First-principles data

At the isotropic Eliashberg theory in PBEsol level, LiCaLaIr3 (space group R3m, #160) shows an isotropic Eliashberg Tc of 3.1 K.